Compound, Space group, Case, Method, Remark, Result
Pd2In3, P-3m1, -, hybrid DFT (HSE06), -, density of states within about 0.4 eV of the Fermi energy 0.233 states/eV per atom
hexagonal PtTe2Ti6, "P-62m, hexagonal", -, TM, -, density of states within about 0.4 eV of the Fermi energy 0.830 states/eV per atom
hexagonal Ni3Sn, -, -, WC, -, density of states within about 0.4 eV of the Fermi energy 0.841 states/eV per atom
cubic CuNi4Ti, "F-43m, cubic", -, WC, -, density of states within about 0.4 eV of the Fermi energy 0.744 states/eV per atom
monoclinic MoTa7, "C2/m, monoclinic", "Hf_Ta (next to 8 Ta), 1 in every 28 substituted", rMS-RPBEl, -, density of states within about 0.4 eV of the Fermi energy 1.188 states/eV per atom
tetragonal GeLa2Ni4Sb3, "P-4m2, tetragonal", "Si_Sb (4-fold site), 1 in every 12 substituted", hybrid DFT (HSE06), -, density of states within about 0.4 eV of the Fermi energy 0.382 states/eV per atom
ClZr, -, "V_Cl (q = 0) in a sheet, 36-atom simulation cell", DFT-PBEsol, -, density of states within about 0.4 eV of the Fermi energy 0.507 states/eV per atom
hcp Al, -, "Li_Al, Li doping level: 4.17%", optPBE-vdW, -, density of states within about 0.4 eV of the Fermi energy 0.438 states/eV per atom
trigonal Co4NbW, "P-3m1, trigonal", "Pd_Co (site 1 of 3), 1 in every 24 substituted", HISS, -, density of states within about 0.4 eV of the Fermi energy 0.588 states/eV per atom
cubic In3Mg4Pt4Zn, "P-43m, cubic", -, DFT-PBEsol, -, density of states within about 0.4 eV of the Fermi energy 0.417 states/eV per atom; maximum phonon frequency at Γ (simulation cell) 257.8 cm^-1
monoclinic AlCu2S3, "Cc, monoclinic", "Ga_Al, 1 in every 6 substituted", DFT-PBEsol, -, density of states within about 0.4 eV of the Fermi energy 0.483 states/eV per atom
orthorhombic GaInSb2, "C222, orthorhombic", "Zn_In (site 2 of 2), 1 in every 9 substituted", hybrid DFT (HSE06), "doubtful: the cells may differ in a second way, such as a distortion that only some of them made, so their differences needn't come from the stated change", density of states within about 0.4 eV of the Fermi energy 0.364 states/eV per atom
HfPtTe4, P-3m1, "neutral Te vacancy (next to 3 Hf), 24-atom cell", hybrid DFT (HSE06), -, density of states within about 0.4 eV of the Fermi energy 0.211 states/eV per atom
monoclinic Ga5Rh6Sc, "C2/m, monoclinic", "Ge_Ga (site 3 of 3), 1 in every 15 substituted", DFT-PBEsol, -, density of states within about 0.4 eV of the Fermi energy 0.433 states/eV per atom
hexagonal Bi2GaTa3Zr3, "P-62m, hexagonal", -, hybrid DFT (HSE06), doubtful: the cell's symmetry or starting geometry may have kept it from a lower structure, density of states within about 0.4 eV of the Fermi energy 0.747 states/eV per atom
tetragonal Al5Ni2Pt2Ru, "P4mm, tetragonal", "Sn_Al (site 2 of 5), Sn doping level: 4%", HISS, -, density of states within about 0.4 eV of the Fermi energy 0.233 states/eV per atom